Calculated properties

crystal & symmetry & case & theory & remark & result & experimental value \\
\hline
rhombohedral Mn₃TeO₆ & R3̄ & - & HSE06 & - & site magnetic moment (max.) 4.20 μB; saturation magnetization 0.00 T; lowest energy among non-FM spin configurations, referenced to FM -19 meV per magnetic atom & - \\
chalcopyrite CdSiAs₂ & - & - & HSE06, on the structure from r2SCANh & - & HSE06 electronic dielectric constant 10.58 & electronic permittivity 11.6 (in the basal plane) \\
orthorhombic Lu₂BeO₄ & Pnma & - & r2SCAN & - & mean atomic volume 12.3 Å^3/atom & - \\
trigonal Mg₂HgF₆ & P3̄1m & - & a fit to the RPA's screening (on r2SCAN's bands) & - & inverse screening length 1.43 Å⁻¹ & - \\
Ba2CdAsP & Cmc21 & gap: own, wavelength: 589, thickness: 500 & r2SCAN with independent particles and HSEsol's gap & - & variation of the optical absorption onset with polarisation 0.17 eV; absorption coefficient at 589 nm 8.92 per μm; theoretical maximum solar cell efficiency for a film 500 nm thick 25.0 %; high-frequency dielectric constant ε_∞ in the independent-particle approximation 9.22 & - \\
CsCl-type PdIn & - & - & r2SCAN & - & crystal density 10.53 g cm⁻³; E_compound − E_competing phases 6 meV per atom; cohesion energy 3.82 eV atom⁻¹; total DOS at the Fermi energy 0.31 per eV per atom & - \\
Cu3TaTe2Se2 & Cmm2 & bands: hse06, direction: fastest, kelvin: 300, field: 100, length: 50, mass: 1.1 & ensemble Monte Carlo (on r2SCAN's valleys corrected by HSE06, with an input set by hand) & with an input chosen by hand & MC-simulated electron mobility μ_n along the applied field 29 cm² V⁻¹ s⁻¹ & - \\
tetragonal Zn₅In₂S₈ & I4̄m2 & (100) facet & r2SCAN & - & E_vac − E_VBM 6.19 eV & - \\
CsLa2Ti2NbO10 & P4mm & - & an optimally tuned hybrid (PBE-based, with a spin-orbit correction) & - & theoretical difference between the minimum direct gap and the fundamental gap with the optimally tuned hybrid functional 0.07 eV & - \\
monoclinic Cu₂ZnSnTe₃Se & Cm & anion: Se & r2SCAN+rVV10 & - & reaction energy for hydrolysis to H₂Se 0.48 eV per H₂O & - \\
monoclinic Sr₂AuTaO₆ & P2₁/m & - & r2SCAN & - & crystal density 7.60 g cm⁻³; E_compound − E_competing phases 72 meV per atom; cohesion energy 5.69 eV atom⁻¹ & - \\
tetragonal AuInTe₂ & I4̄2d & (101) facet & r2SCAN & - & E_surf 0.20 J m-2 & - \\